DFT results

Task: estimate the r2SCAN+rVV10 result for a 5-atom Rh cluster adsorbed on Si(111) whose top Si atoms each carry one CH$_{3}$ (lowest-energy structure found, unreacted with the surface) (remark: this method missed its lab check; may include a change of the surface itself; an atom lies within the surface; includes the cost of raising sunken adatoms to the surface).
Answer: binding energy per atom against isolated adatoms (positive if bound) -1.59 eV

Task: estimate the DFT (PBEsol) result for Sb 6-atom cluster supported on TiN(111) with a complete NH layer occupying the next layer of N sites (lowest-energy structure found, unreacted with the surface) (remark: the same calculation in r2SCAN+rVV10 missed its lab check; an idealized termination).
Answer: binding energy per atom against isolated adatoms (positive if bound) 2.31 eV, energy to detach one atom as an isolated adatom 2.68 eV, binding energy per atom against free atoms (positive if bound) 2.67 eV, energy to split into adsorbed clusters of 4 and 2 atoms 1.34 eV and energy to split into adsorbed clusters of 3 and 3 atoms 2.29 eV

Task: estimate the HSE06+D3(BJ)//r2SCAN+rVV10 result for a 4-atom Ir cluster on bare α-Al2O3(0001) (lowest form found, unreacted with the surface) (remark: the same calculation in r2SCAN+rVV10 missed its lab check; the program warned about an electronic state).
Answer: binding energy per atom against isolated adatoms (positive if bound) 2.12 eV, binding energy per atom against free atoms (positive if bound) 4.15 eV and energy to split into adsorbed clusters of 2 and 2 atoms 2.85 eV